Simulation summary

MnV5O12 (space group P1); r²SCAN+U; maximum local magnetic moment: 2.81 μB; saturation magnetization: 0.53 T; E(lowest non-FM order) − E(FM): 6.6 meV per magnetic atom
BiNb7 (space group Pm-3); r2SCAN; V/N: 18.9 Å^3/atom
AlGaMgSiN4 (space group Pc); r²SCAN+rVV10; heat of formation: -1.30 eV per atom
Mo9Hf5N5 (space group P4/mmm); r2SCAN; bulk resistivity at room temperature: 25.2 micro-ohm cm
MoHfO4 (space group C2/m); r²SCAN+U; V/N: 12.1 Å^3/atom
Ga4BeS7 (space group C2), temperature: 300; Boltzmann equation in the hybrid HSE06; orientation-averaged phonon thermal conductivity at 300 K calculated with the HSE06 hybrid functional: 11.8 W m⁻¹ K⁻¹; HSE06 Boltzmann-transport lattice thermal conductivity κl along the poorest-conducting direction at 300 K: 10.54 W m⁻¹ K⁻¹; lattice thermal conductivity anisotropy ratio κ_max/κ_min at 300 K (BTE, HSE06): 1.22; average phonon linewidth-to-frequency ratio at 300 K from the Boltzmann transport equation with HSE06: 0.82 %; off-diagonal fraction κOD/κL at 300 K from phonon Boltzmann transport at the HSE06 level: 0.79 %
BePO2N (010) surface (space group Cc); r2SCAN; γ_surf: 0.86 J m⁻²
BeAg2SiO4 (space group Pc); HSE06 with spin-orbit coupling where it matters; effective mass of electrons: 0.44 m_0
Bi5Pd3Te (space group P3m1); PBEsol; D_calc: 10.81 g/cc; signed distance to the hull of all other phases (positive above): 28 meV per atom; DOS at EF: 0.45 per eV per atom
Be12SiB6 (space group P1); r2SCAN; heat of formation: -0.04 eV per atom
Cu4MgTa3O12 (space group R3); r²SCAN+U; V/N: 10.8 Å^3/atom
WYN3 (100) surface (space group Pna21); r2SCAN; ionization potential (IP): 5.53 eV
dehydroxylated pyrophyllite (Al2Si4O11) (space group P-1); r²SCAN+D4; modulus of elasticity in shear: 37 GPa; elastic modulus: 90 GPa
Rh2SrB2 (space group Fddd); r2SCAN; bulk modulus B: 152 GPa
trivanadium heptaoxide (V3O7) (space group Pmm2); r²SCAN+U+rVV10 (remark: the magnetic order is undecided); net spin moment: 0.10 Bohr magnetons per atom
SnGa2MnN4 (110) surface (space group I-42m); r2SCAN; γ_surf: 1.56 J m⁻²